Calculated properties

* Ti4InSiC2 in P-6m2, Ge substituting for C, 1 in 8: SCAN+rVV10 DOS within ~0.4 eV of EF 0.406 states/eV per atom
* ZnVF5 in C2/c, O substituting for F (site 1 of 3), 10% O: r2SCAN+D3(BJ)-ATM net spin magnetisation per cell 3 μB, maximum local spin moment 1.560 μB
* Pt5S3Se6Te in P3m1, point defect S_i⁰, 45-atom cell, from the pure elements: HSE06+D3(BJ) (remark: doubtful: it includes the strain energy of another functional's geometry) defect formation energy 0.16 eV
* YMnCo4 in F-43m, neutral Co-on-Y antisite, 24-atom cell: HISS (remark: doubtful) net spin magnetisation per cell 43.81 μB
* Ge4SSeTe2 in Cm: HSE06 hybrid DFT (remark: doubtful) median optical excitation energy 1.990 eV
* zinc bromide in I-42d, point defect Cd_Zn, 1 in 10: r2SCAN meta-GGA substitutional energy 0.16 eV
* LiO2V in I41/amd, point defect Va_Li⁰, 32-atom cell: DFT (PBEsol) DOS within ~0.4 eV of EF 0.504 states/eV per atom, spin polarization near the Fermi level 1.20 %, net spin magnetisation per cell 0.265 μB, maximum local spin moment 1.163 μB
* La8As3P3N in R-3m, S substituting for P, 1 in 6: HSE06 hybrid DFT substitutional energy -1.30 eV
* CaAl2O4 in P21/m, Rh substituting for Al (site 2 of 2), 1 in 8: DFT (PBEsol) calculated maximum bandgap in the neighbourhood of the Fermi energy 2.657 eV, calculated gap between the highest occupied and lowest unoccupied levels 2.657 eV
* Ti5VRh6 in Immm, (001) surface, 12.1 Å film: PET-OMat-S (machine-learned potential) surface energy γ 2.05 J/m2
* brannerite O6Ti2U(010) slab, 7.5 Å film: EV93 VBM depth below vacuum 3.28 eV
* IrSr2Zn in R3m, point defect Sr_i⁰, 28-atom cell: r2SCAN+SOC DOS within ~0.4 eV of EF 0.601 states/eV per atom